DFT results

B1 AlN by DFT (LDA) (remark: doubtful: it includes the strain energy of another functional's geometry) => relative energy vs. the sphalerite-type polymorph 72.99 meV/atom
InP (No. 187) by DFT-PBE (remark: doubtful: it includes the strain energy of another functional's geometry) => relative energy vs. the sphalerite-type polymorph 403.9 meV/atom
wurtzite ZnTe by PW91 (remark: doubtful: it includes the strain energy of another functional's geometry) => relative energy vs. the sphalerite-type polymorph 1.94 meV/atom
β-tin-type InSb by SCAN (remark: doubtful: it includes the strain energy of another functional's geometry) => relative energy vs. the sphalerite-type polymorph 131.0 meV/atom
rocksalt GaP by GFN1-xTB (tight binding) => relative energy vs. the sphalerite-type polymorph 353.5 meV/atom
B1 InN, relaxed from Cmcm by GFN1-xTB (tight binding) => relative energy vs. the sphalerite-type polymorph 135.3 meV/atom
BeS (P63/mmc) by PET-OMAD-S+D3(BJ) (machine-learned potential) => relative energy vs. the sphalerite-type polymorph 406.0 meV/atom
4H-SiC (No. 186), initial structure: P63mc, variant 1 by DFT-PBE (remark: doubtful: it includes the strain energy of another functional's geometry) => relative energy vs. the sphalerite-type polymorph 0.08 meV/atom
wurtzite CdS (No. 186) by DFT-PBEsol => relative energy vs. the sphalerite-type polymorph -1.61 meV/atom
wurtzite ZnSe by DFT (LDA) => relative energy vs. the sphalerite-type polymorph 5.16 meV/atom
B8 MgTe by DFT-PBEsol => relative energy vs. the sphalerite-type polymorph -19.33 meV/atom
ZnO (No. 194) by vdW-DF-cx => relative energy vs. the sphalerite-type polymorph 331.6 meV/atom